Simulation summary

r2SCAN+rVV10 on rescaled rev-vdW-DF2 geometries predicts that one fluorine atom replacing a host atom in the outermost atomic plane of the stepped (10-15) face of ruthenium (F shifts off the site during geometry optimization) (remark: the same calculation in rev-vdW-DF2 missed its lab check on pure metals) has a substitution energy (F taken from gaseous HF minus ½ H2, Ru returned to solid Ru) of -0.44 eV and a segregation energy (from the like site 3.9 Å deep, negative if this site is favored) of -4.83 eV.
HSE06 predicts that Al_{Si}-V_{Si} in diamond cubic Si in Fd-3m, no. 227 (charge -2, spin 1/2, about C2h symmetry, nucleus: Al with 6 Si at 2.70 to 2.74 Å, part of the defect, 2.73 Å from the atom with the most spin) (remark: the isotropic part lacks core polarization) has an isotropic ²⁷Al hyperfine coupling a of -67.3 MHz and an axial ²⁷Al hyperfine coupling b (A∥ = a + 2b) of 1.48 MHz.
HSE06-D3(BJ)//r2SCAN+rVV10 predicts that the reaction Ni(CH3)2* → Ni vacancy + Ni(CH3)2(g) at a top Ni atom (originally bonded to 5 Cl) on NiCl2(10-14) (1.44 nm² cell) (remark: not checked against measurements; another spin state is close in energy; includes a rearrangement of the surface) has a desorption energy of the etch product of 2.09 eV.
r²SCAN predicts that a Ga atom (bonded to 4 O; 3.81 Å from the defect) at an O vacancy (charge 0; the missing O was bonded to 3 Ga; nearest metals Ga at 1.4 Å, Ga at 1.6 Å, Ga at 2.3 Å, Zn at 3.2 Å and Ga at 3.3 Å) in amorphous Ga-Zn-O with Ga:Zn = 2:1 (remark: such values missed their lab check; a learned potential made the glass) has a quadrupole coupling C_Q of ⁷¹Ga of -12.3 MHz and a field-gradient asymmetry η of 0.84.
r2SCAN with semicore states gives a Ga atom (bonded to 5 O at 1.82 to 2.10 Å) in amorphous In-Ga-O with In:Ga = 3:1 (defect-free, melt-quenched sample 4) (remark: such values missed their lab check; a learned potential made the glass) a quadrupole coupling C_Q of ⁷¹Ga of 17.2 MHz.
PBE0-D3(BJ)//ωB97X-D3(BJ) predicts that gaseous CdO (name: cadmium monoxide) (remark: not checked against measurements; not a one-electron transition, so may not be a spectrum's first strong band; the neutral has a lower form) has a vertical electron affinity of 2.00 eV.
r2SCAN+rVV10 gives the reaction Hf(NMe2)4 → C8H23HfN4* + H* (by C-H scission; Hf(NMe2)4 = tetrakis(dimethylamido)hafnium) at a full inhibitor layer of butylamine (bound by BuNH2 → C4H10N* + ½ H2; 6.1 per nm²), less one molecule per cell, on bare copper(111) (cell footprint 1.48 nm²) (remark: not checked against measurements; a product has no bond to the surface, and might desorb) a reaction energy (from the separated reactants to the adsorbed products) of 0.65 eV.
PBE0-D3(BJ) gives gaseous GaCl3(C2H4) a Ga-Cl distance (centre to ligand) of 2.133 Å, a Ga-C distance (centre to ligand) of 2.570 Å, an intrinsic atomic orbital charge on the central Ga of 0.79 e and a Bader charge on the central Ga of 1.61 e.
LDA gives lutetium and tantalum co-doped o-HfO2 (Pbcn), dopant contents 12.5% Lu and 12.5% Ta of cation sites (no applied stress, one SQS realization with cell contents Hf24Lu4Ta4O64) (remark: not checked against measurements) an energy relative to the polar Pca21 phase of 105.0 meV per formula unit.
PBEsol on r2SCAN+rVV10 geometries predicts that Al/Mo co-substituted rutile TiO2 (2 Al and 1 Mo per 8 f.u., each replacing one Ti) (lowest-energy configuration found, zero stress, space group Imm2, ideal rutile axes a ≤ b) (remark: not checked against measurements) has a mean Born effective charge of Mo along a of 7.27 e, a mean Born effective charge of Mo along b of 7.27 e, a mean Born effective charge of Mo along c of 6.38 e, a mean Born effective charge of O along a of -2.52 e, a mean Born effective charge of O along b of -2.52 e and a mean Born effective charge of O along c of -2.96 e.
DD-PBE0 + transition-state theory with r2SCAN prefactors gives V_O in amorphous In-Ga-O (In:Ga = 1:1 at. ratio) (number of atoms: 180, sample index: 4) (remark: a learned potential made the glass; not checked against measurements; corrected for the glass's own relaxation) a log10 of the defect's diffusivity in cm²/s (charge +2, at 100 °C) of -22.9, a log10 of the defect's diffusivity in cm²/s (charge +2, at 200 °C) of -18.2, a log10 of the defect's diffusivity in cm²/s (charge +2, at 300 °C) of -15.2 and a log10 of the defect's diffusivity in cm²/s (charge +2, at 400 °C) of -13.1.
HSE06 predicts that Au2SrSi2 in I4/mmm, no. 139 (relaxed using the r2SCAN functional) has a product ρλ of resistivity and mean free path (constant mean free path, along a) of 16.3 ×10⁻¹⁶ Ω m², a product ρλ of resistivity and mean free path (constant mean free path, along c) of 12.4 ×10⁻¹⁶ Ω m² and a product ρλ of resistivity and mean free path (constant mean free path, from the conductivity's mean over directions) of 14.8 ×10⁻¹⁶ Ω m².
HSE06 on r2SCAN+rVV10 geometries gives m-phase ZrO2 (P21/c), Ge dopant at 3.12% of cation sites, non-charge-compensated O vacancies at 3.12% of O sites (no applied stress, one SQS realization with cell contents Zr31GeO62) (remark: not checked against measurements) a theoretical band gap (counting any defect levels) of 2.11 eV.
ωB97M-V//ωB97X-D3(BJ) predicts that the gas-phase dissociation InMe(dmp)⁺ → InMe + dmp⁺ (rearranged) (dmp: 3-dimethylaminopropyl) (remark: not checked against measurements) has a dissociation energy at 0 K of 1.58 eV.
RPBE ΔSCF on r2SCAN+rVV10 geometries predicts that an F atom (in C4F5; bonded to C; F-C 1.33 Å) of reacted octafluorocyclobutane (split into F (on Ti), C4F5 (on Ti) and 2 × F (on Si and Ti)) on clean (001) face of TiSi2 in the C54 structure (adsorbate coverage of 0.64 per nm²) (remark: its lab check passed, but had no case like this; the thin slab distorts; the surface is metastable, as it has a lower form; other products may be lower) has a core-level F 1s binding energy (from the Fermi level, calibrated to one measured line) of 687.04 eV.
scalar-relativistic LDA predicts that an isolated Br⁰–Sb⁰ atom pair (lowest-energy electronic solution found, vs. two non-interacting atoms) (remark: not checked against measurements) has an interaction energy (0.7 Å apart) of 883.7 eV, an interaction energy (0.8 Å apart) of 537.1 eV, an interaction energy (0.9 Å apart) of 329.5 eV, an interaction energy (1 Å apart) of 208.1 eV, an interaction energy (1.1 Å apart) of 135.4 eV and an interaction energy (1.2 Å apart) of 89.70 eV.